Calculated properties

- K2CoSe2 (Ibam): DFT-r2SCAN magnetic moment per atom 0.00 μ_B/atom